DFT results

* bixbyite In2O3 in Ia-3, Mo on In's site, on the In site with 6 O neighbours at a mean 2.19 Å, net spin 1 μB at charge +2 and 2 μB at charge +1, in a metastable form at charge +2: HISS (remark: from an extrapolated curve; such barriers missed their lab check, and real ones can be far lower) electron capture barrier Eb (classical, CCD, initial charge state q = +2) 0.00 eV
* diamond cubic silicon in Fd3̄m, no. 227, oxygen–aluminum complex (Oᵢ–Al_Si), charge +1, C2v symmetry, local vibrational mode: the 2nd highest of 3, an asymmetric Si-Al-Si stretch: r2SCAN proportion of the vibrational mode's kinetic energy localised on the aluminum of the defect 0.45, squared amplitude of the normalized mass-weighted eigenvector on a Si atom 2.34 Å from the defect Al 0.23, squared amplitude of the normalized mass-weighted eigenvector on a Si atom 2.35 Å from the defect Al 0.22, angular deviation from ⟨110⟩ of the motion of the aluminum atom in the defect 0 °
* free pair of neutral bromine and indium atoms, zero of energy at infinitely separated atoms, lowest electronic state obtained: scalar-relativistic LDA (remark: not checked against measurements) V(r = 1.3 Å) 50.93 eV, V(r = 1.4 Å) 32.64 eV, V(r = 1.5 Å) 20.30 eV, V(r = 1.6 Å) 11.88 eV, V(r = 1.8 Å) 2.199 eV, V(r = 2 Å) -2.220 eV
* corundum (alumina), nitrogen–carbon complex (N_O–C_O), charge 0, spin 1/2, about C1 symmetry, nucleus: Al with 5 O at 1.85 to 2.06 Å, 2.38 Å from the atom with the most spin: HSE06 (remark: the isotropic part lacks core polarization) principal ²⁷Al hyperfine coupling of smallest magnitude 30.6 MHz, ²⁷Al principal hyperfine constant Aii (middle in magnitude) 30.7 MHz, ²⁷Al principal hyperfine constant Aii (largest in magnitude) 52.8 MHz
* H_i in a-In-Zn-O (In:Zn = 1:1), site average: HSE06 (relaxed in HSE06) + transition-state theory with r²SCAN prefactors (remark: a learned potential made the glass; not checked against measurements) order of magnitude (log10) of the per-second rate at which the proton moves to another O by its lowest-barrier hop at 100 °C, charge state +1 4.5, order of magnitude (log10) of the per-second rate at which the proton moves to another O by its lowest-barrier hop at 250 °C, charge state +1 6.9, order of magnitude (log10) of the per-second rate at which the proton moves to another O by its lowest-barrier hop at 400 °C, charge state +1 8.1
* the reaction CH3C(C)C(CH2)CH2* + O* → CH3C(C)C(CH)CH2* + OH* on Ru(10-15): harmonic transition-state theory on RPBE//rev-vdW-DF2 (remark: a much lower path may exist) log10 of the site-normalized forward rate constant in s⁻¹ at unit coverages, 200 °C -8.7, log10 of the site-normalized forward rate constant in s⁻¹ at unit coverages, 300 °C -5.0, log10 of the site-normalized forward rate constant in s⁻¹ at unit coverages, 400 °C -2.3, log10(k_rev/s⁻¹) at 300 °C, per site at unit coverages -0.4
* gas-phase ion-pair formation e⁻ + CuH(hfac) → CuH⁺ + hfac⁻ + e⁻, hfac: hexafluoroacetylacetonato: B2GP-PLYP-D3(BJ)//ωB97X-D3(BJ) (remark: not checked against measurements) thermochemical threshold at 0 K 8.21 eV
* gas-phase reaction Al(N(CH3)2)2(hfac) → AlH(N(CH3)2)(hfac) + CH3NCH2, hfac: hexafluoroacetylacetonate: ωB97M(2)//PBE0-D3(BJ) (remark: the same calculation in ωB97M-V missed its lab check on main-group barriers) one-step enthalpy of activation, 298 K 221.8 kJ mol⁻¹
* amorphous oxide with a metal composition of In:Ga:Zn = 3:1:1, In atom (bonded to 6 O; to 5 O without the defect; 2.65 Å from the defect) at interstitial H (charge -1; as a hydroxyl; nearest metals Zn at 2.5 Å, Ga at 2.5 Å, Zn at 2.5 Å, In at 2.6 Å and In at 2.8 Å): r2SCAN (remark: not checked against measurements; a learned potential made the glass; it may ionize in a larger cell; metals trap two of the electrons, and in HSE06 such forms are almost never as stable as charge +1; includes a lasting rearrangement of the glass; without the cell's charged background, about 0.2 eV higher per unit of positive charge; with the core hole its sign may differ) initial-state In 1s core-level binding energy shift relative to the In average in the defect-free film 0.35 eV, defect-induced initial-state shift in the In 1s binding energy of the same atom -0.16 eV
* gas-phase dissociative ionization e⁻ + Al(NMe2)2 → Al(NMe2)⁺ + NMe2 + 2 e⁻: CCSD(T)//ωB97X-D3(BJ) (remark: not checked against measurements) thermochemical threshold at 0 K 9.92 eV
* aqueous equilibrium [Cu(H2O)4]⁺ + S2O3²⁻ ⇌ [Cu(S2O3)(H2O)3]⁻ + H2O, ligand, in any protonation state: thiosulfate: PBE0-D3(BJ)/SMD//B3LYP-D4 with no outer waters (remark: the same calculation in ωB97M-V/SMD missed its lab check; the method's mean absolute error on like measurements is 8.8 log units) log10 K_assoc at T = 25 °C 16.4
* SrTiO₃ perovskite with 1 Ca on Ti sites and 1 oxygen vacancy per 8 f.u., minimum-energy configuration among those sampled, fully optimized, P1 symmetry, a ≤ b ≤ c in pseudocubic notation, monodomain, clamped-cell response at 0 K: LDA (remark: the same calculation in r2SCAN+rVV10 missed its lab check; seems to include a switch that may be irreversible; the cell is polar, so this may be a frozen ferroelectric's response; omits the quantum motion that keeps real SrTiO3 non-polar) relative permittivity εr in the b direction from the D–E chord between ±1 MV/cm 181, change in b-axis polarization from 0 to 1 MV/cm, for the stiffer sign of the field 7.94 μC/cm2, charged energy density for a b-axis field of 1 MV/cm with the dielectrically stiffer polarity 3.51 J/cm³, field-induced polarization at 1 MV/cm along b in the softer sense 23.90 μC/cm2, ESD at 1 MV/cm along b (softer bias polarity) 8.94 J/cm³
* 4H-silicon carbide, oxygen-on-carbon substitution (O_C), 4H polytype, charge +1, spin 1/2, on the hexagonal site of C, about Cs symmetry, nucleus: C with 4 Si at 1.85 to 1.88 Å, 1.85 Å from the atom with the most spin: HSE06 smallest-magnitude principal component of the carbon-13 HFC tensor -0.99 MHz, principal ¹³C hyperfine coupling constant of intermediate magnitude -1.16 MHz, principal ¹³C hyperfine coupling constant of largest magnitude 9.03 MHz, core contribution to A_iso(¹³C) -1.81 MHz
* dissociation of gaseous P(NCO)₃ into P(NCO)₂ and NCO: ωB97M-V//ωB97X-D3(BJ) (remark: not checked against measurements) bond dissociation energy at 0 K 3.65 eV
* elementary step CHNH₂* + * → CNH₂* + H* on Co(0001): harmonic transition-state theory on RPBE//rev-vdW-DF2 (remark: the program warned about an electronic state) log10 of the forward rate constant in s⁻¹ at 200 °C 13.0, log10 of the forward rate constant in s⁻¹ at 300 °C 13.1, log10 of the forward rate constant in s⁻¹ at 400 °C 13.1, log10(k_rev/s⁻¹) at 300 °C, per site at unit coverages 5.3
* hydroxylated hexagonal La₂O₃(0001) surface with 10.0 OH/nm², reaction O-HfCl3* + H2O → O-HfCl2(OH)* + HCl (co-reactant's ligand exchange; following O-H* + HfCl4 → O-HfCl3* + HCl; the grafted Hf is bonded to one O and two OH of the surface), 1.20 nm² slab cell: rev-vdW-DF2//r²SCAN+rVV10 (remark: not checked against measurements) adsorption energy prior to reaction, negative for binding -0.87 eV, ΔE_rxn from the separated reactants to the separated products 0.54 eV, reaction energy ΔE, separated reactants → adsorbed products (before desorption) 0.01 eV, ΔE_des of the gaseous product 0.53 eV